DFT results

According to strained cells' stresses (r2SCAN), Li₅BaYCdBi₂Sb₂ (P3m1, trigonal) (temperature: 600, bands: hse06, carriers: electrons, doping: 19) has an input longitudinal modulus for the AMSET calculation of 70 GPa.
According to r2SCAN+rVV10, Rb₅SnP₃ (P2₁/c, monoclinic) has a shear modulus μ of 10 GPa and a Young's modulus of 25 GPa.
According to DFT-r2SCAN, monoclinic LiVO3 (C2/c) has an average volume per atom of 12 Å³/atom.
According to DFT-HSE06, CuPN₂ (I4̄m2, tetragonal) has a computed bandgap energy of 2.3 eV.
At the r2SCAN+rVV10 level, CdGa₂SnP₄ (P4̄2m, tetragonal) (temperature: 300) shows a r2SCAN BTE lattice thermal conductivity along c at 300 K of 29.21 W/m·K.
According to r2SCAN, intrinsic part, bands filled at 300 K, LuHfIr₆Te₄ (P3̄m1, trigonal) has a σSH (r2SCAN) of 735 ħ/e S/cm and a r2SCAN spin Hall conductivity with spin polarization parallel to the spin current of 369 ħ/e S/cm.
According to r2SCAN+rVV10, Sb2S5 (P21) has an average volume per atom of 27 Å³/atom.
At the a learned potential, on a structure that the potential relaxed and DFT didn't level, Sc3ZrC (Pm-3m) shows an equilibrium volume V0 from ML force field relaxation only (no DFT relaxation) of 19.56 Å³/atom, a ΔEf with both energy and relaxation from an ML potential instead of DFT of -0.104 eV/atom and an energy relative to competing phases from a machine-learning potential, on a geometry optimized with the potential but not with DFT of 320 meV/atom.
According to DFT-r2SCAN, a (110)-oriented surface of IrAlSi (Cmce, orthorhombic) has an E_vac − EF of 4.5 eV.
According to DFT-r2SCAN, InO (I4/mmm, tetragonal) has a high-frequency dielectric constant ε∞ (r2SCAN) of 5.24.
According to DFT-r2SCAN, V₃B₈ (Fmmm, orthorhombic) has a calculated density of 4.39 g cm⁻³, a formation energy ΔEcp relative to the most competing phases of 66 meV/atom, a crystal binding energy relative to isolated atoms of 6.34 eV/atom and a total DOS at the Fermi energy of 0.27 per eV per atom.
According to DFT-r2SCAN, kesterite Ag₂FeSnS₄ has a net magnetic moment μ of 0.0 μ_B/atom.